PBEsol on HSE06 geometries gives the (La_Al–Ga_Al) defect complex in alpha-Al2O3 (charge +2, spin 1, about C1 symmetry, nucleus: O with 3 Al at 1.87 to 1.99 Å, with the most spin) an isotropic part of the ¹⁷O hyperfine tensor of -13.5 MHz, a uniaxial hyperfine constant b of the oxygen-17 nucleus (A∥ = a + 2b) of -36.4 MHz, an eQV_zz/h at the ¹⁷O nucleus of -6.47 MHz and a Voronoi spin population of the atom of 0.456 electrons.
hybrid DFT (HSE06) predicts that vanadium substituting for La in A-type La2O3 (charge +1, spin 1/2, about Cs symmetry, nucleus: O with 1 V at 1.83 Å and 3 La at 2.41 Å, 1.83 Å from the atom with the most spin) has a ¹⁷O HFC principal value A_ii (lowest in magnitude) of 8.65 MHz, an oxygen-17 hyperfine interaction tensor eigenvalue with the middle absolute value of 9.43 MHz, a ¹⁷O A-tensor eigenvalue of largest magnitude of -18.2 MHz and a core-polarization contribution to the ¹⁷O isotropic hyperfine coupling constant of 3.92 MHz.
r2SCAN+rVV10 gives a 4-atom Bi cluster on bare W-terminated WC(0001) (no reaction with the surface) (remark: this method missed its lab check; a larger cell may hold a lower, longer shape) a heaped or upright minus flat-lying energy difference of 2.77 eV.
binary-encounter-Bethe (BEB) theory on G0W0 levels//ωB97X-D3(BJ) predicts that gaseous Ir(OH) (name: hydroxoiridium) (remark: not checked against measurements) has a total electron-impact ionization cross section Q_ion(70 eV) of 9.65 Å², a total electron-impact ionization cross section Q_ion(100 eV) of 9.38 Å², a total electron-impact ionization cross section Q_ion(200 eV) of 7.57 Å², a total electron-impact ionization cross section Q_ion(500 eV) of 4.54 Å² and a total electron-impact ionization cross section Q_ion(1000 eV) of 2.77 Å².
LAK on r2SCAN geometries gives an O atom (bonded to 3 In; 3.28 Å from the defect) at an O vacancy (charge +2; the missing O was bonded to 3 In; nearest metals In at 2.1 Å, In at 2.1 Å, In at 2.7 Å, Zn at 3.0 Å and In at 3.8 Å) in amorphous InZnO_x (In/Zn = 5/1) (remark: such values missed their lab check; a learned potential made the glass) a ¹⁷O quadrupole coupling constant (C_Q) of -3.84 MHz.
r2SCAN+rVV10 predicts that the reaction Si-O + HBr → Si-Br + H-O of one molecule with one Si-O bond in amorphous HfSiO4 (at one 1.61 Å bond picked for a low transition state, with the attacked Si bonded to 4 O, and the leaving O to 1 Si and 1 Hf at an angle of 109° to the bond, with the molecule beside it, before it reacts) (remark: a learned potential made the glass; other bonds change too; the molecule is no longer intact at the start) has a net Bader charge of the silicon atom under attack of 3.24 e, a net Bader charge on the departing O of -1.46 e, a Bader charge q of the Br from the incoming molecule of -0.58 e and an AIM charge on the hydrogen atom being transferred of 0.64 e.
DD-RSH-CAM + a hydrogenic model with r2SCAN's band mass predicts that the Er_Zn defect in MgZn7Se8 in #216 (ordered alloy, Wyckoff position 4b, coordinated by 4 Se at an average distance of 2.47 Å) (remark: this method missed its lab check; 4f levels left out) has an E(+1/0) - E_VBM of 3.18 eV and an E_CBM - E(+1/0) of 0.02 eV.
rev-vdW-DF2 predicts that gaseous Os(C20H28) (C20H28 has SMILES CC(C)(C)C([c-]1cccc1)C([c-]1cccc1)C(C)(C)C) (from the crystal with space group Pbca, 8 formula units per primitive cell, hypothetical packing copied from the Ru analogue) has a molecular dipole moment of 1.48 D and a mean r(Os–C) of 2.181 Å.
LC-ωPBE-D3(BJ)/SMD//B3LYP-D4 predicts that scission of the Si–P linkage in SiH2(OH)–PH2 (cluster representing Si:P) by the NH2O⁻ anion in water (microsolvated by 3 extra waters, 1 mol/L etchant, associative route) (remark: this method missed its lab check) has a ΔG(separated reactants → reactant complex) at 25 °C of -16.1 kJ/mol, a ΔG‡(TS1) vs. separated reactants (Si–O formation, 25 °C) of 17.3 kJ/mol, a G_rel of the 1st intermediate (adduct, T = 25 °C, referenced to separated reactants) of -10.7 kJ/mol, a free energy of the second transition state (Si–P bond breaking) relative to the isolated reactants at 25 °C of 11.0 kJ/mol, a ΔG(IM2) relative to isolated reactants (bond cleaved, new group on central atom, T = 25 °C) of -8.7 kJ/mol and a ΔG(separated reactants → H-transfer TS3) at 25 °C of -8.8 kJ/mol.
PBEsol on r2SCAN geometries predicts that Ni diffusing by the vacancy mechanism in TaB2 in #191 (substitutional on the Ta site, paired with V_Ta) (remark: not checked against measurements; activation energies built on it missed their lab check) has an in-plane migration barrier, (001) plane of 5.09 eV, an upper bound on the barrier to 3D long-range migration, E_m of 7.75 eV and a highest transition-state energy among the impurity hops, referenced to the ground-state impurity–vacancy complex of 5.09 eV.
BEEF-vdW on rev-vdW-DF2 geometries predicts that an ordered monolayer of the silanetriol C10H7F17O3Si (O-H* + R-Si(OH)3 → O-Si(OH)2R* + H2O, R = 1H,1H,2H,2H-perfluorodecyl) on Si(111), with one OH on each top Si atom (remark: not checked against measurements; the silanes aren't cross-linked; a small difference, which magnifies errors) has a differential reaction energy per molecule from 2.23 to 2.61 molecules/nm² (negative = favorable) of -1.5 eV and a differential reaction energy per molecule from 2.61 to 3.13 molecules/nm² (negative = favorable) of -1.4 eV.
binary-encounter-Bethe (BEB) theory on G0W0 levels//ωB97X-D3(BJ) predicts that gaseous Ir(allyl)2 (name: bis(allyl)iridium) (remark: not checked against measurements) has a ⟨σ_ion v⟩ for Maxwellian electrons at kT_e = 2 eV of 1.5e-15 m³/s, a ⟨σ_ion v⟩ for Maxwellian electrons at kT_e = 3 eV of 9e-15 m³/s, a ⟨σ_ion v⟩ for Maxwellian electrons at kT_e = 5 eV of 4.6e-14 m³/s and a ⟨σ_ion v⟩ for Maxwellian electrons at kT_e = 10 eV of 2e-13 m³/s.
ωB97X-D3(BJ) gives the transition state of the gas-phase ligand exchange Pt(CH3)2(cod) + SiH(CH3)3 → PtH(CH3)(cod) + Si(CH3)4 (singlet path, step 2 of 2; cod: 1,5-cyclooctadiene) a length of the Pt–C bond that is cleaved in the reaction of 2.29 Å, a Pt-C MBO (bond broken on reaction) of 0.30, a length of the Si–H bond that is cleaved in the reaction of 3.63 Å, a Si-H MBO (bond broken on reaction) of 0.00, a r_Pt–H (bond formed during the reaction) of 1.57 Å and a Pt-H MBO (bond formed on reaction) of 0.87.
r2SCAN on HSE06 geometries predicts that the (N_O–B_Mg) defect complex in rocksalt MgO (charge +1, spin 1/2, about Cs symmetry, nucleus: Mg with 5 O at 1.99 to 2.18 Å, 1 N at 2.23 Å and 1 B at 2.46 Å, 2.23 Å from the atom with the most spin, mean of 2 alike) (remark: this charge is never the stable one; the isotropic part lacks core polarization) has a ²⁵Mg Fermi contact term a_iso of 1.05 MHz and an anisotropic ²⁵Mg hyperfine coupling constant b (A∥ = a + 2b) of -0.73 MHz.
r2SCAN+rVV10 gives adsorption structure of ClF3 on bare, non-hydroxylated m-HfO2(001) (coverage 0.95 per nm², reacted: split into FCl (on O) and 2 × F (on Hf), 2 Cl-F bonds opened) (remark: the surface is metastable, as it has a lower form) a q_Bader(adsorbate), summed over its original atoms of -0.87 e and a shift in the local vacuum level above the surface upon adsorption of 0.42 eV.
RPBE on rescaled r2SCAN geometries gives a free-standing 0.2 nm thick (112) film of Pt2Si in I4/mmm (1 atomic layer) a N(E_F) of 0.428 states/(eV atom).